Computed values

NbSe2Cl2, atomically thin sheet, uniaxially strained in-plane by -2%, normal to a shortest lattice vector; HSE; electron affinity (EA): 3.7 eV
orthorhombic Bi3InAg2 [Amm2], +0.5% (001) biaxial strain; r²SCAN; mean density of states in a window of roughly ±0.2 eV centred on EF: 0.396 states/eV per atom